Ta2Mo2O11 (R-3m) by r²SCAN -> ρ_calc 5.13 g cm⁻³, energy relative to the most stable decomposition products -4 meV atom⁻¹, energy of cohesion 6.45 eV/atom
stannite-type copper cobalt tin selenide by r²SCAN -> ρ_calc 5.69 g cm⁻³; vs experimental value: density = 5.6699 g/cm³ (tetragonal, calculated from X-ray cell)